Calculated properties

r2SCAN meta-GGA gives BiSc6Se3 (P21/m) an incompressibility of 68 GPa.
DFT (PBEsol) predicts that W2CuAl5 (No. 123) has an incompressibility of 165 GPa.
r2SCAN+rVV10 predicts that Ba2LaAg5S6 (No. 12) has an incompressibility of 59 GPa.
r2SCAN meta-GGA predicts that Sc5SbSe5 (No. 12) has an incompressibility of 69 GPa.